With r2SCAN+rVV10, we obtain for the band of the rock of CH3 bonded to O (6 modes per cell) at the reacting site after the step Hf-O-H* + Ti(OMe)4 → Hf-O-Ti(OMe)3* + MeOH (earlier: HfCl4 binds at O-H and loses Cl as HCl, then H2O replaces the grafted group's Cl with OH, releasing HCl (three times)) on alpha-cristobalite SiO2 (101) surface carrying 4.9 × 10¹⁴ single silanols/cm² (slab model with a cell area of 1.6 nm²) (remark: not checked against measurements; the product may have lower forms) a surface-normal component of the infrared intensity per cell of 24 km/mol. Calculations on the band of the C-H stretch of CH3 bonded to Si (the higher in wavenumber of 2 such; one mode per cell) at the reacting site after the step SiMe3Cl → SiMe3* + Cl* on (0001)-oriented α-Al2O3 with a bare surface (slab model with a cell area of 1.4 nm²) with rev-vdW-DF2 (remark: not checked against measurements; other bonds also changed, which the equation doesn't show; the product may have lower forms) yield a surface-normal component of the infrared intensity per cell of 2.4 km/mol. Calculations on the band of the antisymmetric Si-N stretch of NH bonded to two Si (one mode per cell) at the reacting site after the step N-H* + HfBr4 → N-HfBr3* + HBr on β-Si3N4(0001) with 6.0 NH2 and 6.0 NH per nm² (1.5 nm² cell) with DFT-PBEsol (remark: not checked against measurements; the product may have lower forms) yield a surface-normal component of the infrared intensity per cell of 8.5 km/mol. Calculations on the band of the antisymmetric Si-Cl stretch of Cl bonded to Si (2 modes per cell) at the reacting site after the step SiHCl3(g) → SiCl3* + H* (at the two atoms of one dimer (bare Si and bare Ge)) on Si(001)-2×1 surface without adsorbates (slab model with a cell area of 2.4 nm²) with r2SCAN+rVV10 (remark: not checked against measurements; the product may have lower forms) yield a surface-normal component of the infrared intensity per cell of 44 km/mol. Calculations on the band of the bend of OH bonded to Ga (one mode per cell) at the reacting site before the step O-Si(SiCl3)Cl2* + H2O → O-Si(SiCl3)Cl(OH)* + HCl (earlier: Si2Cl6 binds at O-H and loses Cl as HCl; SiCl3 = trichlorosilyl) on amorphous InGaZnO4 surface model (OH coverage = 6.9 nm⁻²) (slab model with a cell area of 1.2 nm²) with DFT-PBEsol (remark: not checked against measurements; one small patch, and a learned potential made the glass) yield a surface-normal component of the infrared intensity per cell of 9.9 km/mol. With DFT-PBEsol, we obtain for the band of the wag of NH2 bonded to N and Rh (mixed with the bend of NH bonded to N and two Rh; one mode per cell) at the reacting site after the step N2H4 → NHNH2* + H* (N2H4 dissociates at a bond to H) on bare Rh(111) surface (slab model with a cell area of 1.0 nm²) (remark: not checked against measurements; the product may have lower forms) a surface-normal component of the infrared intensity per cell of 21 km/mol.